Relaxed structures from a DFT study of the reaction AlCl2* → AlCl* + Cl* (decomposition of an adsorbed fragment; the group's Cl moves to a surface Si atom that is three or more bonds from its site) at neighbouring atoms of two dimers in one row (Si-AlCl2 and Si-Cl) on otherwise clean Si(001)-2×1

They can include metastable forms, forms that only their symmetry keeps from distorting, and reference structures, such as a clean host or a free molecule. Many lattices were held, and may come from another functional. Learned potentials proposed many of the starting structures, and made any amorphous part.

A slab (1 Al, 3 Cl, 34 H and 112 Si atoms), relaxed in r2SCAN+rVV10 with the first 64 atoms held:
150
Lattice="15.3748 0 0 0 15.3748 0 0 0 25" pbc="T T F"
H 1.922 0.789 6
H 5.766 0.789 6
H 9.609 0.789 6
H 13.453 0.789 6
H 1.922 3.055 6
H 5.766 3.055 6
H 9.609 3.055 6
H 13.453 3.055 6
H 1.922 4.633 6
H 5.766 4.633 6
H 9.609 4.633 6
H 13.453 4.633 6
H 1.922 6.899 6
H 5.766 6.899 6
H 9.609 6.899 6
H 13.453 6.899 6
H 1.922 8.476 6
H 5.766 8.476 6
H 9.609 8.476 6
H 13.453 8.476 6
H 1.922 10.742 6
H 5.766 10.742 6
H 9.609 10.742 6
H 13.453 10.742 6
H 1.922 12.32 6
H 5.766 12.32 6
H 9.609 12.32 6
H 13.453 12.32 6
H 1.922 14.586 6
H 5.766 14.586 6
H 9.609 14.586 6
H 13.453 14.586 6
Si 1.922 1.922 6.968
Si 5.766 1.922 6.968
Si 9.609 1.922 6.968
Si 13.453 1.922 6.968
Si 1.922 5.766 6.968
Si 5.766 5.766 6.968
Si 9.609 5.766 6.968
Si 13.453 5.766 6.968
Si 1.922 9.609 6.968
Si 5.766 9.609 6.968
Si 9.609 9.609 6.968
Si 13.453 9.609 6.968
Si 1.922 13.453 6.968
Si 5.766 13.453 6.968
Si 9.609 13.453 6.968
Si 13.453 13.453 6.968
Si 0 1.922 8.327
Si 3.844 1.922 8.327
Si 7.687 1.922 8.327
Si 11.531 1.922 8.327
Si 0 5.766 8.327
Si 3.844 5.766 8.327
Si 7.687 5.766 8.327
Si 11.531 5.766 8.327
Si 0 9.609 8.327
Si 3.844 9.609 8.327
Si 7.687 9.609 8.327
Si 11.531 9.609 8.327
Si 0 13.453 8.327
Si 3.844 13.453 8.327
Si 7.687 13.453 8.327
Si 11.531 13.453 8.327
Si 3.862 0 9.686
Si 15.313 0.002 9.678
Si 3.904 3.844 9.684
Si 7.673 3.843 9.69
Si 11.583 3.847 9.695
Si 15.353 3.845 9.69
Si 3.857 7.683 9.678
Si 7.636 7.688 9.679
Si 11.566 7.681 9.674
Si 15.319 7.685 9.677
Si 3.898 11.535 9.674
Si 7.664 11.533 9.676
Si 11.596 11.535 9.675
Si 15.357 11.534 9.68
Si 7.628 15.372 9.689
Si 11.539 15.371 9.692
Si 1.891 0.006 10.937
Si 1.95 3.85 10.942
Si 1.894 7.689 10.938
Si 9.604 7.674 10.921
Si 1.947 11.538 10.934
Si 9.636 11.534 10.918
Si 9.628 3.851 10.97
Si 9.574 15.357 10.969
Si 5.74 -0.001 11.146
Si 13.426 0.009 11.134
Si 5.793 3.841 11.141
Si 5.738 7.677 11.119
Si 13.439 7.677 11.134
Si 5.781 11.542 11.122
Si 13.481 11.529 11.134
Si 13.474 3.852 11.152
Si 9.665 9.607 12.197
Si 1.922 1.926 12.264
Si 9.602 1.914 12.287
Si 1.924 5.771 12.272
Si 9.624 5.783 12.286
Si 1.931 9.617 12.253
Si 9.57 13.419 12.286
Si 1.918 13.46 12.26
Si 5.757 5.767 12.544
Si 5.744 9.607 12.495
Si 13.482 9.602 12.532
Si 13.471 13.459 12.531
Si 5.762 1.922 12.556
Si 13.453 1.924 12.555
Si 13.447 5.772 12.568
Si 5.757 13.451 12.553
Si 7.825 9.549 13.614
Si 11.438 9.598 13.741
Si 0.11 1.821 13.801
Si 7.785 1.813 13.82
Si 3.733 2.03 13.803
Si 11.427 2.034 13.819
Si 3.738 5.664 13.803
Si 11.402 5.731 13.81
Si 7.78 5.84 13.801
Si 0.111 5.883 13.81
Si 0.127 9.495 13.795
Si 3.74 9.714 13.778
Si 3.729 13.348 13.796
Si 11.434 13.42 13.763
Si 7.777 13.514 13.831
Si 0.111 13.561 13.802
Si 2.849 0 14.537
Si 10.496 0.03 14.549
Si 0.994 3.852 14.536
Si 1.002 11.528 14.524
Si 8.698 3.831 14.56
Si 2.883 7.694 14.561
Si 8.399 11.461 14.822
Si 10.824 7.698 14.986
Si 8.422 7.758 15.032
Si 10.798 11.502 14.971
Si 10.914 3.874 15.222
Si 3.226 11.523 15.243
Si 0.624 0.003 15.26
Si 3.218 3.847 15.258
Si 0.642 7.694 15.278
Si 8.284 15.358 15.261
H 11.363 7.743 16.375
H 11.241 11.501 16.393
Cl 7.617 11.017 16.837
Cl 5.203 8.402 16.953
Al 7.324 8.581 17.049
Cl 8.174 8.317 18.947

A slab (1 Al, 3 Cl, 32 H and 112 Si atoms), relaxed in r2SCAN+rVV10 with the first 64 atoms held:
148
Lattice="15.3748 0 0 0 15.3748 0 0 0 25" pbc="T T F"
H 1.922 0.789 6
H 5.766 0.789 6
H 9.609 0.789 6
H 13.453 0.789 6
H 1.922 3.055 6
H 5.766 3.055 6
H 9.609 3.055 6
H 13.453 3.055 6
H 1.922 4.633 6
H 5.766 4.633 6
H 9.609 4.633 6
H 13.453 4.633 6
H 1.922 6.899 6
H 5.766 6.899 6
H 9.609 6.899 6
H 13.453 6.899 6
H 1.922 8.476 6
H 5.766 8.476 6
H 9.609 8.476 6
H 13.453 8.476 6
H 1.922 10.742 6
H 5.766 10.742 6
H 9.609 10.742 6
H 13.453 10.742 6
H 1.922 12.32 6
H 5.766 12.32 6
H 9.609 12.32 6
H 13.453 12.32 6
H 1.922 14.586 6
H 5.766 14.586 6
H 9.609 14.586 6
H 13.453 14.586 6
Si 1.922 1.922 6.968
Si 5.766 1.922 6.968
Si 9.609 1.922 6.968
Si 13.453 1.922 6.968
Si 1.922 5.766 6.968
Si 5.766 5.766 6.968
Si 9.609 5.766 6.968
Si 13.453 5.766 6.968
Si 1.922 9.609 6.968
Si 5.766 9.609 6.968
Si 9.609 9.609 6.968
Si 13.453 9.609 6.968
Si 1.922 13.453 6.968
Si 5.766 13.453 6.968
Si 9.609 13.453 6.968
Si 13.453 13.453 6.968
Si 0 1.922 8.327
Si 3.844 1.922 8.327
Si 7.687 1.922 8.327
Si 11.531 1.922 8.327
Si 0 5.766 8.327
Si 3.844 5.766 8.327
Si 7.687 5.766 8.327
Si 11.531 5.766 8.327
Si 0 9.609 8.327
Si 3.844 9.609 8.327
Si 7.687 9.609 8.327
Si 11.531 9.609 8.327
Si 0 13.453 8.327
Si 3.844 13.453 8.327
Si 7.687 13.453 8.327
Si 11.531 13.453 8.327
Si 3.862 0 9.686
Si 15.313 0.002 9.676
Si 3.904 3.843 9.683
Si 7.67 3.843 9.688
Si 11.58 3.847 9.695
Si 15.354 3.844 9.688
Si 3.859 7.683 9.677
Si 7.64 7.688 9.683
Si 11.565 7.682 9.675
Si 15.321 7.685 9.676
Si 3.899 11.536 9.673
Si 7.668 11.533 9.68
Si 11.593 11.535 9.679
Si 15.358 11.533 9.679
Si 7.625 15.372 9.687
Si 11.536 15.371 9.692
Si 1.89 0.006 10.935
Si 1.95 3.85 10.942
Si 1.896 7.689 10.937
Si 9.608 7.678 10.933
Si 1.948 11.538 10.934
Si 9.638 11.538 10.933
Si 9.624 3.852 10.968
Si 9.57 15.358 10.966
Si 13.427 0.008 11.129
Si 5.791 3.838 11.14
Si 13.475 3.849 11.148
Si 5.739 7.675 11.12
Si 13.441 7.676 11.131
Si 5.782 11.542 11.122
Si 13.482 11.53 11.132
Si 5.739 15.372 11.147
Si 9.662 9.611 12.22
Si 1.918 1.925 12.263
Si 9.595 1.916 12.28
Si 1.925 5.771 12.27
Si 9.623 5.783 12.291
Si 1.934 9.618 12.252
Si 9.566 13.425 12.299
Si 1.919 13.46 12.259
Si 13.453 1.92 12.55
Si 5.756 5.762 12.544
Si 5.74 9.606 12.495
Si 13.493 9.601 12.526
Si 13.477 13.46 12.526
Si 5.761 1.92 12.557
Si 13.454 5.768 12.561
Si 5.758 13.45 12.556
Si 7.811 9.545 13.622
Si 0.106 1.818 13.8
Si 7.784 1.807 13.822
Si 3.73 2.028 13.801
Si 11.423 2.018 13.802
Si 3.738 5.663 13.803
Si 11.418 5.703 13.803
Si 7.777 5.833 13.802
Si 0.113 5.883 13.807
Si 0.131 9.494 13.794
Si 11.468 9.599 13.751
Si 3.739 9.714 13.779
Si 3.728 13.348 13.796
Si 11.45 13.422 13.765
Si 7.773 13.514 13.839
Si 0.113 13.563 13.8
Si 2.845 0 14.536
Si 10.5 0.018 14.547
Si 0.988 3.85 14.535
Si 0.999 11.529 14.524
Si 8.698 3.822 14.555
Si 2.882 7.693 14.559
Si 8.397 11.459 14.816
Si 10.803 7.682 14.898
Si 10.786 11.507 14.924
Si 8.418 7.751 15.034
Si 10.918 3.852 15.213
Si 3.221 11.524 15.242
Si 0.621 0.003 15.26
Si 3.212 3.846 15.253
Si 0.642 7.693 15.275
Si 8.288 15.355 15.266
Cl 7.619 11.017 16.837
Cl 5.212 8.405 16.94
Al 7.332 8.588 17.052
Cl 8.171 8.311 18.952

A slab (1 Al, 3 Cl, 32 H and 112 Si atoms), relaxed in r2SCAN+rVV10 with the first 64 atoms held:
148
Lattice="15.3748 0 0 0 15.3748 0 0 0 25" pbc="T T F"
H 1.922 0.789 6
H 5.766 0.789 6
H 9.609 0.789 6
H 13.453 0.789 6
H 1.922 3.055 6
H 5.766 3.055 6
H 9.609 3.055 6
H 13.453 3.055 6
H 1.922 4.633 6
H 5.766 4.633 6
H 9.609 4.633 6
H 13.453 4.633 6
H 1.922 6.899 6
H 5.766 6.899 6
H 9.609 6.899 6
H 13.453 6.899 6
H 1.922 8.476 6
H 5.766 8.476 6
H 9.609 8.476 6
H 13.453 8.476 6
H 1.922 10.742 6
H 5.766 10.742 6
H 9.609 10.742 6
H 13.453 10.742 6
H 1.922 12.32 6
H 5.766 12.32 6
H 9.609 12.32 6
H 13.453 12.32 6
H 1.922 14.586 6
H 5.766 14.586 6
H 9.609 14.586 6
H 13.453 14.586 6
Si 1.922 1.922 6.968
Si 5.766 1.922 6.968
Si 9.609 1.922 6.968
Si 13.453 1.922 6.968
Si 1.922 5.766 6.968
Si 5.766 5.766 6.968
Si 9.609 5.766 6.968
Si 13.453 5.766 6.968
Si 1.922 9.609 6.968
Si 5.766 9.609 6.968
Si 9.609 9.609 6.968
Si 13.453 9.609 6.968
Si 1.922 13.453 6.968
Si 5.766 13.453 6.968
Si 9.609 13.453 6.968
Si 13.453 13.453 6.968
Si 0 1.922 8.327
Si 3.844 1.922 8.327
Si 7.687 1.922 8.327
Si 11.531 1.922 8.327
Si 0 5.766 8.327
Si 3.844 5.766 8.327
Si 7.687 5.766 8.327
Si 11.531 5.766 8.327
Si 0 9.609 8.327
Si 3.844 9.609 8.327
Si 7.687 9.609 8.327
Si 11.531 9.609 8.327
Si 0 13.453 8.327
Si 3.844 13.453 8.327
Si 7.687 13.453 8.327
Si 11.531 13.453 8.327
Si 3.873 0.001 9.692
Si 15.314 0 9.685
Si 3.905 3.841 9.676
Si 7.68 3.848 9.694
Si 15.351 3.844 9.69
Si 11.584 3.853 9.696
Si 3.855 7.684 9.678
Si 7.628 7.679 9.674
Si 11.562 7.686 9.674
Si 15.323 7.682 9.672
Si 3.889 11.535 9.669
Si 7.646 11.538 9.664
Si 11.586 11.529 9.675
Si 15.357 11.536 9.675
Si 7.651 15.371 9.705
Si 11.544 15.373 9.697
Si 1.897 0.001 10.94
Si 1.954 3.837 10.934
Si 1.894 7.682 10.941
Si 9.591 7.659 10.917
Si 1.943 11.533 10.937
Si 9.609 11.564 10.903
Si 9.602 0.003 10.999
Si 9.633 3.854 10.983
Si 13.426 0.007 11.146
Si 5.789 3.824 11.129
Si 5.737 7.672 11.119
Si 13.444 7.665 11.122
Si 13.481 11.544 11.122
Si 5.769 11.553 11.114
Si 5.755 0.006 11.155
Si 13.474 3.845 11.154
Si 9.558 9.614 12.148
Si 1.932 1.92 12.27
Si 9.62 1.933 12.32
Si 1.934 5.757 12.261
Si 9.688 5.802 12.32
Si 1.907 9.609 12.259
Si 9.615 13.426 12.304
Si 1.929 13.452 12.265
Si 5.754 5.75 12.522
Si 5.697 9.615 12.48
Si 13.486 9.606 12.484
Si 13.47 13.451 12.55
Si 5.794 1.927 12.575
Si 13.444 1.922 12.566
Si 13.454 5.767 12.569
Si 5.771 13.451 12.556
Si 11.388 9.623 13.566
Si 7.73 9.664 13.673
Si 0.109 1.813 13.798
Si 7.832 1.9 13.827
Si 3.752 2.029 13.804
Si 11.438 2.08 13.849
Si 3.746 5.641 13.801
Si 7.783 5.667 13.765
Si 0.12 5.859 13.791
Si 0.1 9.499 13.802
Si 3.716 9.723 13.791
Si 3.74 13.342 13.802
Si 11.455 13.398 13.825
Si 7.81 13.507 13.802
Si 0.118 13.559 13.801
Si 11.456 5.672 13.881
Si 2.863 0.002 14.534
Si 1 3.834 14.537
Si 2.867 7.677 14.513
Si 8.614 7.691 14.479
Si 0.985 11.526 14.54
Si 10.538 0.05 14.557
Si 8.398 11.522 14.938
Si 8.566 3.815 15.027
Si 10.912 7.739 14.979
Si 10.791 11.443 14.999
Si 8.322 0.001 15.162
Si 0.651 7.676 15.237
Si 0.638 0 15.254
Si 3.224 3.836 15.267
Si 3.213 11.53 15.265
Si 10.973 3.865 15.356
Al 11.654 9.634 16.373
Cl 7.583 3.918 16.866
Cl 7.62 11.387 16.861
Cl 13.528 9.662 17.319

A slab (1 Al, 3 Cl, 32 H and 112 Si atoms), relaxed in r2SCAN+rVV10 with the first 64 atoms held:
148
Lattice="15.3748 0 0 0 15.3748 0 0 0 25" pbc="T T F"
H 1.922 0.789 6
H 5.766 0.789 6
H 9.609 0.789 6
H 13.453 0.789 6
H 1.922 3.055 6
H 5.766 3.055 6
H 9.609 3.055 6
H 13.453 3.055 6
H 1.922 4.633 6
H 5.766 4.633 6
H 9.609 4.633 6
H 13.453 4.633 6
H 1.922 6.899 6
H 5.766 6.899 6
H 9.609 6.899 6
H 13.453 6.899 6
H 1.922 8.476 6
H 5.766 8.476 6
H 9.609 8.476 6
H 13.453 8.476 6
H 1.922 10.742 6
H 5.766 10.742 6
H 9.609 10.742 6
H 13.453 10.742 6
H 1.922 12.32 6
H 5.766 12.32 6
H 9.609 12.32 6
H 13.453 12.32 6
H 1.922 14.586 6
H 5.766 14.586 6
H 9.609 14.586 6
H 13.453 14.586 6
Si 1.922 1.922 6.968
Si 5.766 1.922 6.968
Si 9.609 1.922 6.968
Si 13.453 1.922 6.968
Si 1.922 5.766 6.968
Si 5.766 5.766 6.968
Si 9.609 5.766 6.968
Si 13.453 5.766 6.968
Si 1.922 9.609 6.968
Si 5.766 9.609 6.968
Si 9.609 9.609 6.968
Si 13.453 9.609 6.968
Si 1.922 13.453 6.968
Si 5.766 13.453 6.968
Si 9.609 13.453 6.968
Si 13.453 13.453 6.968
Si 0 1.922 8.327
Si 3.844 1.922 8.327
Si 7.687 1.922 8.327
Si 11.531 1.922 8.327
Si 0 5.766 8.327
Si 3.844 5.766 8.327
Si 7.687 5.766 8.327
Si 11.531 5.766 8.327
Si 0 9.609 8.327
Si 3.844 9.609 8.327
Si 7.687 9.609 8.327
Si 11.531 9.609 8.327
Si 0 13.453 8.327
Si 3.844 13.453 8.327
Si 7.687 13.453 8.327
Si 11.531 13.453 8.327
Si 3.884 0.008 9.699
Si 7.659 0.008 9.71
Si 11.556 0.006 9.695
Si 3.886 3.836 9.666
Si 7.642 3.838 9.664
Si 11.578 3.831 9.677
Si 15.35 3.837 9.68
Si 3.865 7.691 9.683
Si 7.643 7.693 9.688
Si 11.569 7.698 9.67
Si 15.332 7.694 9.666
Si 3.885 11.533 9.671
Si 7.66 11.526 9.685
Si 11.572 11.527 9.696
Si 15.331 11.526 9.699
Si 15.334 15.372 9.67
Si 1.943 3.842 10.935
Si 9.602 3.829 10.904
Si 1.898 7.69 10.938
Si 9.617 7.731 10.929
Si 1.936 11.53 10.937
Si 1.906 15.372 10.942
Si 9.613 0.017 11.008
Si 9.613 11.504 10.964
Si 5.761 3.835 11.111
Si 13.469 3.826 11.128
Si 5.743 7.699 11.132
Si 13.456 7.702 11.106
Si 5.767 11.542 11.115
Si 13.455 15.352 11.117
Si 5.773 0.028 11.174
Si 13.445 11.506 11.174
Si 9.616 5.768 12.145
Si 1.929 1.922 12.262
Si 9.585 1.982 12.346
Si 1.926 5.765 12.258
Si 1.904 9.61 12.268
Si 9.612 9.597 12.333
Si 1.917 13.449 12.266
Si 9.629 13.428 12.276
Si 13.487 1.889 12.524
Si 5.735 5.749 12.491
Si 13.495 5.774 12.475
Si 5.729 9.634 12.529
Si 5.743 13.456 12.537
Si 5.779 1.967 12.597
Si 13.411 9.566 12.591
Si 13.449 13.45 12.552
Si 7.812 5.789 13.589
Si 11.451 5.85 13.631
Si 0.12 1.8 13.8
Si 11.489 1.759 13.813
Si 3.73 2.047 13.812
Si 3.738 5.661 13.789
Si 0.108 5.875 13.783
Si 0.088 9.488 13.806
Si 3.718 9.729 13.799
Si 7.747 9.653 13.772
Si 3.727 13.343 13.803
Si 7.779 13.448 13.765
Si 11.416 13.457 13.795
Si 0.103 13.552 13.8
Si 11.379 9.465 13.893
Si 7.784 2.107 13.954
Si 10.701 3.829 14.41
Si 2.861 0.005 14.534
Si 0.979 3.843 14.525
Si 2.853 7.691 14.525
Si 0.975 11.518 14.536
Si 8.718 0.059 14.576
Si 8.269 7.663 14.881
Si 8.427 11.546 15.001
Si 10.847 11.491 14.988
Si 8.487 4.117 15.124
Si 10.724 7.504 15.163
Si 10.933 15.314 15.216
Si 3.2 3.86 15.262
Si 0.63 7.676 15.257
Si 3.2 11.532 15.268
Si 0.64 15.364 15.257
Al 8.951 6.266 16.719
Cl 7.695 11.553 16.936
Cl 11.553 11.554 16.934
Cl 9.056 6.13 18.805

A slab (1 Al, 3 Cl, 32 H and 112 Si atoms), relaxed in r2SCAN+rVV10 with the first 64 atoms held:
148
Lattice="15.3748 0 0 0 15.3748 0 0 0 25" pbc="T T F"
H 1.922 0.789 6
H 5.766 0.789 6
H 9.609 0.789 6
H 13.453 0.789 6
H 1.922 3.055 6
H 5.766 3.055 6
H 9.609 3.055 6
H 13.453 3.055 6
H 1.922 4.633 6
H 5.766 4.633 6
H 9.609 4.633 6
H 13.453 4.633 6
H 1.922 6.899 6
H 5.766 6.899 6
H 9.609 6.899 6
H 13.453 6.899 6
H 1.922 8.476 6
H 5.766 8.476 6
H 9.609 8.476 6
H 13.453 8.476 6
H 1.922 10.742 6
H 5.766 10.742 6
H 9.609 10.742 6
H 13.453 10.742 6
H 1.922 12.32 6
H 5.766 12.32 6
H 9.609 12.32 6
H 13.453 12.32 6
H 1.922 14.586 6
H 5.766 14.586 6
H 9.609 14.586 6
H 13.453 14.586 6
Si 1.922 1.922 6.968
Si 5.766 1.922 6.968
Si 9.609 1.922 6.968
Si 13.453 1.922 6.968
Si 1.922 5.766 6.968
Si 5.766 5.766 6.968
Si 9.609 5.766 6.968
Si 13.453 5.766 6.968
Si 1.922 9.609 6.968
Si 5.766 9.609 6.968
Si 9.609 9.609 6.968
Si 13.453 9.609 6.968
Si 1.922 13.453 6.968
Si 5.766 13.453 6.968
Si 9.609 13.453 6.968
Si 13.453 13.453 6.968
Si 0 1.922 8.327
Si 3.844 1.922 8.327
Si 7.687 1.922 8.327
Si 11.531 1.922 8.327
Si 0 5.766 8.327
Si 3.844 5.766 8.327
Si 7.687 5.766 8.327
Si 11.531 5.766 8.327
Si 0 9.609 8.327
Si 3.844 9.609 8.327
Si 7.687 9.609 8.327
Si 11.531 9.609 8.327
Si 0 13.453 8.327
Si 3.844 13.453 8.327
Si 7.687 13.453 8.327
Si 11.531 13.453 8.327
Si 3.869 0.002 9.689
Si 7.635 0.001 9.697
Si 11.528 0.003 9.699
Si 15.314 0 9.676
Si 3.899 3.838 9.672
Si 7.666 3.841 9.679
Si 11.596 3.837 9.673
Si 15.362 3.842 9.681
Si 3.861 7.691 9.675
Si 7.638 7.69 9.681
Si 11.566 7.697 9.67
Si 15.328 7.689 9.672
Si 3.902 11.53 9.683
Si 7.663 11.53 9.687
Si 11.572 11.526 9.693
Si 15.352 11.531 9.687
Si 1.952 3.841 10.939
Si 9.64 3.823 10.923
Si 1.9 7.687 10.938
Si 9.61 7.715 10.926
Si 1.948 11.529 10.941
Si 1.892 15.37 10.932
Si 9.574 0.01 11
Si 9.614 11.517 10.966
Si 13.425 0.001 11.126
Si 5.778 3.829 11.123
Si 13.481 3.841 11.128
Si 5.737 7.698 11.12
Si 13.446 7.694 11.115
Si 5.785 11.534 11.145
Si 13.468 11.529 11.14
Si 5.746 0.006 11.156
Si 9.682 5.769 12.169
Si 1.912 1.915 12.258
Si 9.55 1.956 12.324
Si 1.938 5.764 12.263
Si 1.919 9.606 12.268
Si 9.581 9.599 12.3
Si 9.569 13.433 12.294
Si 1.917 13.453 12.263
Si 13.46 1.919 12.535
Si 5.747 5.764 12.488
Si 13.493 5.772 12.511
Si 5.749 9.603 12.548
Si 13.462 9.602 12.54
Si 13.463 13.459 12.536
Si 5.765 1.933 12.574
Si 5.76 13.455 12.557
Si 7.848 5.778 13.567
Si 11.455 5.773 13.709
Si 0.102 1.802 13.796
Si 3.722 2.023 13.794
Si 11.431 1.978 13.789
Si 3.752 5.659 13.799
Si 0.121 5.875 13.789
Si 0.106 9.491 13.803
Si 7.763 9.57 13.816
Si 11.423 9.61 13.768
Si 3.73 9.715 13.804
Si 3.729 13.346 13.801
Si 11.436 13.413 13.781
Si 7.781 13.507 13.815
Si 0.105 13.557 13.799
Si 7.773 1.917 13.881
Si 0.981 3.837 14.515
Si 2.864 7.682 14.544
Si 0.984 11.524 14.531
Si 2.84 15.371 14.536
Si 10.469 0.009 14.56
Si 10.742 3.908 14.915
Si 10.804 7.661 14.932
Si 8.356 3.943 15.015
Si 8.404 7.612 15
Si 8.351 11.534 14.98
Si 10.754 11.514 14.959
Si 8.262 0.003 15.204
Si 3.197 3.84 15.236
Si 0.633 7.678 15.262
Si 3.206 11.532 15.257
Si 0.614 15.369 15.265
Al 7.492 5.807 16.361
Cl 11.601 7.617 16.852
Cl 7.603 11.506 16.914
Cl 5.603 5.922 17.279

A slab (1 Al, 3 Cl, 32 H and 112 Si atoms), relaxed in r2SCAN+rVV10 with the first 64 atoms held:
148
Lattice="15.3748 0 0 0 15.3748 0 0 0 25" pbc="T T F"
H 1.922 0.789 6
H 5.766 0.789 6
H 9.609 0.789 6
H 13.453 0.789 6
H 1.922 3.055 6
H 5.766 3.055 6
H 9.609 3.055 6
H 13.453 3.055 6
H 1.922 4.633 6
H 5.766 4.633 6
H 9.609 4.633 6
H 13.453 4.633 6
H 1.922 6.899 6
H 5.766 6.899 6
H 9.609 6.899 6
H 13.453 6.899 6
H 1.922 8.476 6
H 5.766 8.476 6
H 9.609 8.476 6
H 13.453 8.476 6
H 1.922 10.742 6
H 5.766 10.742 6
H 9.609 10.742 6
H 13.453 10.742 6
H 1.922 12.32 6
H 5.766 12.32 6
H 9.609 12.32 6
H 13.453 12.32 6
H 1.922 14.586 6
H 5.766 14.586 6
H 9.609 14.586 6
H 13.453 14.586 6
Si 1.922 1.922 6.968
Si 5.766 1.922 6.968
Si 9.609 1.922 6.968
Si 13.453 1.922 6.968
Si 1.922 5.766 6.968
Si 5.766 5.766 6.968
Si 9.609 5.766 6.968
Si 13.453 5.766 6.968
Si 1.922 9.609 6.968
Si 5.766 9.609 6.968
Si 9.609 9.609 6.968
Si 13.453 9.609 6.968
Si 1.922 13.453 6.968
Si 5.766 13.453 6.968
Si 9.609 13.453 6.968
Si 13.453 13.453 6.968
Si 0 1.922 8.327
Si 3.844 1.922 8.327
Si 7.687 1.922 8.327
Si 11.531 1.922 8.327
Si 0 5.766 8.327
Si 3.844 5.766 8.327
Si 7.687 5.766 8.327
Si 11.531 5.766 8.327
Si 0 9.609 8.327
Si 3.844 9.609 8.327
Si 7.687 9.609 8.327
Si 11.531 9.609 8.327
Si 0 13.453 8.327
Si 3.844 13.453 8.327
Si 7.687 13.453 8.327
Si 11.531 13.453 8.327
Si 3.873 0 9.692
Si 15.314 0 9.685
Si 3.906 3.841 9.677
Si 7.681 3.848 9.695
Si 15.353 3.845 9.69
Si 11.585 3.853 9.697
Si 3.856 7.684 9.677
Si 7.628 7.679 9.673
Si 11.563 7.686 9.673
Si 15.322 7.682 9.672
Si 3.888 11.535 9.67
Si 7.646 11.538 9.664
Si 11.585 11.529 9.676
Si 15.358 11.536 9.676
Si 7.65 15.371 9.704
Si 11.545 15.373 9.696
Si 1.897 0.001 10.94
Si 1.956 3.837 10.936
Si 1.895 7.682 10.939
Si 9.592 7.661 10.915
Si 1.944 11.533 10.939
Si 9.608 11.568 10.904
Si 9.602 0.004 10.996
Si 9.635 3.855 10.986
Si 13.427 0.007 11.147
Si 5.791 3.825 11.13
Si 5.738 7.673 11.118
Si 13.444 7.665 11.123
Si 13.481 11.544 11.122
Si 5.769 11.553 11.115
Si 5.754 0.006 11.154
Si 13.476 3.844 11.154
Si 9.558 9.615 12.146
Si 1.933 1.92 12.271
Si 9.619 1.932 12.32
Si 1.937 5.759 12.261
Si 9.69 5.806 12.319
Si 1.907 9.607 12.258
Si 9.611 13.43 12.304
Si 1.927 13.453 12.267
Si 5.756 5.753 12.522
Si 5.697 9.614 12.48
Si 13.486 9.606 12.484
Si 5.794 1.926 12.574
Si 13.446 1.922 12.566
Si 13.455 5.766 12.569
Si 5.771 13.452 12.556
Si 13.469 13.452 12.551
Si 11.387 9.626 13.564
Si 7.73 9.666 13.672
Si 0.111 1.811 13.8
Si 7.832 1.897 13.826
Si 3.753 2.027 13.804
Si 11.438 2.079 13.847
Si 3.749 5.642 13.801
Si 7.785 5.672 13.765
Si 0.122 5.858 13.789
Si 0.1 9.496 13.801
Si 3.717 9.72 13.79
Si 3.74 13.345 13.802
Si 11.453 13.401 13.823
Si 7.808 13.514 13.804
Si 0.116 13.558 13.804
Si 11.457 5.678 13.881
Si 2.863 0.001 14.539
Si 1.004 3.833 14.534
Si 2.868 7.675 14.516
Si 8.617 7.696 14.485
Si 0.984 11.524 14.537
Si 10.534 0.052 14.557
Si 8.393 11.526 14.936
Si 8.562 3.816 15.023
Si 10.917 7.745 14.984
Si 10.786 11.448 14.994
Si 8.318 0.004 15.171
Si 0.649 7.674 15.239
Si 0.637 0 15.26
Si 3.227 3.836 15.265
Si 3.211 11.529 15.26
Si 10.969 3.866 15.352
Al 11.665 9.649 16.366
Cl 7.581 3.919 16.863
Cl 7.615 11.388 16.858
Cl 13.548 9.719 17.294
